Computed values

Crystal  Symmetry  Case  Functional  Work function [eV]
NbBe$_3$  R-3m  (01-12) facet  r²SCAN  4.12
TiW3  Immm  (103) surface  r²SCAN  3.90
YHf$_2$B$_6$  P6/mmm  (10-13) facet  r²SCAN  3.73
CaPd$_4$Ge$_2$  P4$_2$/mnm  (100) facet  r²SCAN  3.26
Fe5Ga2Si  I4/mmm  (100) surface  r²SCAN  4.56
HfCuGe  I4/mmm  (112) surface  r²SCAN  4.56
Fe$_3$Ni$_4$Al  I4/mmm  (114) facet  r²SCAN  4.87
ZrTiMo  Imma  (211) surface  r²SCAN  3.64
Sc$_6$TcPd$_5$  Cmmm  (100) facet  PBEsol  3.87
FeRh$_5$Al$_4$  P4/mmm  (110) facet  r²SCAN  4.87
Ta$_2$Ni$_7$  C2/m  (310) facet, non-spin-polarized  r²SCAN  4.90
TiV$_4$W  F-43m  (100) facet  r²SCAN  3.69